First-principles data

crystal, symmetry, method, result
Pt5RhSc2, Pbam, r²SCAN, ρλ along the worst axis 10.7 ×10⁻¹⁶ Ω m²
ZnRu2Nb, P4/mmm, r²SCAN, ρλ along the worst axis 13.1 ×10⁻¹⁶ Ω m²
L10 CuNi, -, r²SCAN, ρλ along the worst axis 7.19 ×10⁻¹⁶ Ω m²; transport spin polarization Pt 15 %
ZnPd2IrSc4, R-3m, r²SCAN, ρλ along the worst axis 13.0 ×10⁻¹⁶ Ω m²
Pt2TaSc, Amm2, r²SCAN, ρλ along the worst axis 23.8 ×10⁻¹⁶ Ω m²
AlB2-type LuB2, P6/mmm, r²SCAN, ρλ along the worst axis 12.4 ×10⁻¹⁶ Ω m²
AuCu3Y4, Pmm2, r²SCAN, ρλ along the worst axis 23.3 ×10⁻¹⁶ Ω m²
ZnAu2LaSi, I-4m2, r²SCAN, ρλ along the worst axis 24.2 ×10⁻¹⁶ Ω m²
ZnLaAsN, R3m, r²SCAN, ρλ along the worst axis 21.5 ×10⁻¹⁶ Ω m²
ordered Ba0.5Sr0.5ZnIn, P-3m1, r²SCAN, ρλ along the worst axis 29.5 ×10⁻¹⁶ Ω m²
Zn4PtZr5, P4/mmm, r²SCAN, ρλ along the worst axis 39.2 ×10⁻¹⁶ Ω m²
SnZnPt6, P4/mmm, r²SCAN, ρλ along the worst axis 11.4 ×10⁻¹⁶ Ω m²